First-principles data

Formula & System & Functional & net spin magnetic moment per cell [μB] & Maximum local spin moment [μB] \\
\hline
beta-BeO & Pt incorporated on the Be sublattice, 1 out of 32 & DFT (LDA) & 1.999 & 1.185 \\